First-principles data

We ran HSE06 hybrid DFT on ZnGa4P4S (R3m) and found that its calculated band gap is 2.24 eV.
When BSCl (P6_3mc) (temperature: 300, grain: 20) is calculated with Boltzmann equation in PET-MAD, on a structure that the potential relaxed and DFT didn't, the share of the lattice thermal conductivity that is tunnelling between modes at 300 K by the Boltzmann equation in a learned potential is 0.16 %, the share of the heat-carrying phonons' scattering that is by four-phonon collisions at 300 K by the Boltzmann equation in a learned potential is 4.6 %, the free path beyond which half of the heat is carried at 300 K by the Boltzmann equation in a learned potential is 40.7 nm, the lattice thermal conductivity along a at 300 K by the Boltzmann equation in a learned potential is 48.17 W/(m K), the lattice thermal conductivity along b at 300 K by the Boltzmann equation in a learned potential is 48.17 W/(m K) and the lattice thermal conductivity along c at 300 K by the Boltzmann equation in a learned potential is 1.27 W/(m K).
We ran r2SCAN+rVV10 on SrPtH3 (C2/c) and found that its density is 7.44 g/cm³, its energy above competing phases is 15 meV/atom and its cohesive energy is 3.67 eV/atom.
We ran r2SCAN meta-GGA on Ti2RuO6 (P4_2/mnm) and found that its largest atomic moment is 1.10 μB, its magnetisation is 0.00 T and its lead of parallel spins over the best other order is -15 meV per magnetic atom.